First-principles data

[PBEsol] NiPdCo2(11-20) surface (P-6m2), 6.4 Å slab: work function = 4.65 eV
[r²SCAN] Sc3SiSe(100) surface (P21/m), 14.9 Å slab: work function = 3.03 eV
[LDA] CoAl (cobalt monoaluminide) (P213), (001) surface plane, 9.1 Å slab: work function = 4.73 eV
[MVS] TiAl8 (I4/mmm), (100) surface, 8.6 Å film: work function = 4.28 eV
[LDA] Pd4Sr2As3(100) surface (I-4m2), 6.4 Å slab: work function = 3.76 eV
[HSE06] MoTa5(010) surface (Cmmm), 13.8 Å slab: work function = 4.93 eV
[r2SCAN+rVV10] TiVInC (P63mc), (11-20) surface, 4.6 Å film: work function = 3.91 eV
[r²SCAN] PdRhLa4(101) surface (P4/mcc), 9.5 Å slab: work function = 2.70 eV
[HSE12s] Ni2Fe3Mn(110) surface (P4mm), 4.0 Å slab: work function = 4.26 eV
[r2SCAN+SOC] Ca2Rh (I4/mcm), (100) surface, 10.4 Å film: work function = 2.60 eV
[PBEsol] Sn6AuPt2(10-10) surface (P-31m), 11.5 Å slab: work function = 4.36 eV
[WC] MgIn2Ga2 (P4/mbm), (100) surface, 3.6 Å film: work function = 3.64 eV